First-principles data

Q: What does r2SCAN+rVV10 give for a surface O atom (bonded to Ru, and to Ti of the adsorbate; 0.9 Å above the adsorbate-free surface's top heavy atom) beside reacted TiI4 (split into ITi (on O and Ru) and 3 × I (on Ru)) on Ru(0001)-p(2×2)-O (θ = 1/4, hcp sites) (coverage 0.99 per nm²) (remark: other products may be lower)?
A: The oxygen–ruthenium bond length is 2.05 Å and the O(surface)-Ti(adsorbate) bond distance is 1.72 Å.